First-principles data

| Formula | Space group | Case | Theory | Remark | Result |
|---|---|---|---|---|---|
| Ca2RuPt3Si4 | P-4m2 | neutral Pt vacancy (4-fold site), 40-atom cell | r²SCAN | - | mean outward shift of the defect site's first shell of neighbours -0.124 Å; largest shift of a host atom 0.145 Å |
| C8Si5W3 | #6 | neutral V_C defect (site 8 of 8), calculated in a cell of 64 atoms | r²SCAN | - | mean outward shift of the defect site's first shell of neighbours -0.130 Å; largest shift of a host atom 0.313 Å |
| NbWSi2C4 | P3m1 | neutral Si vacancy (site 1 of 2), 32-atom cell | r²SCAN | - | mean outward shift of the defect site's first shell of neighbours 0.208 Å; largest shift of a host atom 0.238 Å |
| Fe8NbY3 | #8 | neutral Nb_Fe defect (site 1 of 4), calculated in a cell of 36 atoms | r²SCAN | - | mean outward shift of the defect site's first shell of neighbours 0.061 Å; largest shift of a host atom 0.080 Å |
| Cd2OS | #62 | neutral V_S defect, calculated in a cell of 32 atoms | r²SCAN | - | mean outward shift of the defect site's first shell of neighbours -0.087 Å; largest shift of a host atom 0.508 Å |
| CGe4Si4Sn | #119 | neutral V_Si defect (next to 4 Ge), calculated in a cell of 50 atoms | PBEsol | - | mean outward shift of the defect site's first shell of neighbours -0.536 Å; largest shift of a host atom 1.817 Å |
| Ge3Si7Sn2 | #6 | neutral V_Si defect (site 4 of 7), calculated in a cell of 24 atoms | r²SCAN | - | mean outward shift of the defect site's first shell of neighbours -0.262 Å; largest shift of a host atom 0.338 Å |
| MnNb14W | #123 | neutral Mn_Nb defect (site 4 of 5), calculated in a cell of 32 atoms | r²SCAN | - | mean outward shift of the defect site's first shell of neighbours -0.079 Å; largest shift of a host atom 0.080 Å |
| Zr2Ta4C5Si | Pm | neutral C vacancy (site 1 of 5), 24-atom cell | r²SCAN | - | mean outward shift of the defect site's first shell of neighbours 0.107 Å; largest shift of a host atom 0.137 Å |
| Al2In2N3P | #6 | neutral V_P defect, calculated in a cell of 32 atoms | r²SCAN | - | mean outward shift of the defect site's first shell of neighbours -0.229 Å; largest shift of a host atom 0.402 Å |
| Si9Sn7 | #8 | neutral V_Si defect (site 4 of 9), calculated in a cell of 48 atoms | r²SCAN | doubtful: a label or description may not fit the structure that was computed | mean outward shift of the defect site's first shell of neighbours -0.456 Å |
| Sc4SeS3 | Pm-3m | neutral Sc vacancy (next to 4 S and 2 Se), 32-atom cell | r²SCAN | - | mean outward shift of the defect site's first shell of neighbours -0.017 Å; largest shift of a host atom 0.114 Å |
| Ga3GePd4Y2 | #115 | neutral Pd_Ga defect (5-fold site), calculated in a cell of 30 atoms | r²SCAN | - | mean outward shift of the defect site's first shell of neighbours 0.082 Å; largest shift of a host atom 0.521 Å |
| In5LaRh6 | #65 | neutral V_Rh defect (13-fold site), calculated in a cell of 36 atoms | r²SCAN | - | mean outward shift of the defect site's first shell of neighbours -0.013 Å; largest shift of a host atom 0.163 Å |
| Hf3P | #63 | neutral V_P defect, calculated in a cell of 24 atoms | r²SCAN | - | mean outward shift of the defect site's first shell of neighbours -0.036 Å; largest shift of a host atom 0.194 Å |
| BaCaGa2Si2 | #194 | neutral V_Si defect, calculated in a cell of 36 atoms | r²SCAN | - | mean outward shift of the defect site's first shell of neighbours -0.089 Å; largest shift of a host atom 0.175 Å |
| MoNi2Si2 | #127 | neutral Si_Mo defect, calculated in a cell of 30 atoms | r²SCAN | - | mean outward shift of the defect site's first shell of neighbours -0.007 Å; largest shift of a host atom 0.060 Å |
| InGaPAs | Pm | neutral Ga vacancy (site 3 of 3), 24-atom cell | r²SCAN | - | mean outward shift of the defect site's first shell of neighbours -0.101 Å; largest shift of a host atom 0.302 Å |
| Al5As4Sb | #8 | neutral V_Al defect (site 5 of 5), calculated in a cell of 50 atoms | r²SCAN | - | mean outward shift of the defect site's first shell of neighbours -0.187 Å; largest shift of a host atom 0.441 Å |
| CuRhZn6 | #25 | neutral V_Rh defect, calculated in a cell of 32 atoms | r²SCAN | - | mean outward shift of the defect site's first shell of neighbours -0.019 Å; largest shift of a host atom 0.094 Å |
| GaInSeTe | #156 | neutral V_Se defect (site 1 of 3), calculated in a cell of 36 atoms | r2SCAN+D3(BJ) | - | mean outward shift of the defect site's first shell of neighbours -0.344 Å; largest shift of a host atom 0.344 Å |
| L10 CoNi | #123 | neutral V_Co defect, calculated in a cell of 32 atoms | PBEsol | - | mean outward shift of the defect site's first shell of neighbours -0.017 Å; largest shift of a host atom 0.035 Å |
| In7P3AsSb3 | Cm | neutral In vacancy (site 5 of 7), 42-atom cell | r²SCAN | - | mean outward shift of the defect site's first shell of neighbours -0.481 Å; largest shift of a host atom 0.518 Å |
| GaIn2Mg6 | #189 | neutral V_Mg defect (13-fold site), calculated in a cell of 27 atoms | r²SCAN | - | mean outward shift of the defect site's first shell of neighbours -0.050 Å; largest shift of a host atom 0.143 Å |
| MgRu2V | #123 | neutral Vac_V defect, calculated in a cell of 32 atoms | r²SCAN | - | mean outward shift of the defect site's first shell of neighbours -0.038 Å; largest shift of a host atom 0.056 Å |
| AlFe8Nb2Ta | #156 | neutral V_Nb defect (next to 1 Al, 12 Fe and 3 Ta), calculated in a cell of 36 atoms | r²SCAN | - | mean outward shift of the defect site's first shell of neighbours -0.035 Å; largest shift of a host atom 0.154 Å |
| WMo2SnS8 | P-6m2 | neutral S vacancy (site 3 of 4), 48-atom cell | r2SCAN+D3(BJ) | - | mean outward shift of the defect site's first shell of neighbours -0.009 Å; largest shift of a host atom 0.081 Å |
| C2N3Nb3V2 | #156 | neutral Vac_V defect (next to 3 C and 3 N), calculated in a cell of 40 atoms | r²SCAN | - | mean outward shift of the defect site's first shell of neighbours 0.144 Å; largest shift of a host atom 0.170 Å |
| Ag7Ba2Mg | #115 | neutral Mg_Ba defect, calculated in a cell of 30 atoms | r²SCAN | - | mean outward shift of the defect site's first shell of neighbours -0.039 Å; largest shift of a host atom 0.293 Å |
| HfSi4TiZr4 | #83 | neutral Ti_Zr defect, calculated in a cell of 30 atoms | r²SCAN | - | mean outward shift of the defect site's first shell of neighbours -0.049 Å; largest shift of a host atom 0.067 Å |
| BrF3PdRb2 | #38 | neutral V_Rb defect, calculated in a cell of 28 atoms | r²SCAN | - | mean outward shift of the defect site's first shell of neighbours 0.159 Å; largest shift of a host atom 0.331 Å |
| RhPd2In4 | I4/mmm | neutral Rh-on-In antisite, 28-atom cell | r²SCAN | - | mean outward shift of the defect site's first shell of neighbours 0.120 Å; largest shift of a host atom 0.284 Å |